Calculated properties

formula & symmetry & system & functional & result \\
\hline
omega-Nb & P6/mmm & - & rSCAN & density of states within about 0.2 eV of the Fermi level 0.884 states/eV per atom; mean Fermi velocity 4.953 10⁵ m/s \\
TiTaSi$_{4}$ & Amm2 & biaxially strained by -0.75% in the (001) plane & LDA & density of states within about 0.2 eV of the Fermi level 0.415 states/eV per atom; energy relative to the unstrained cell 1.688 meV/atom; mean in-plane stress, positive in tension -2.686 GPa \\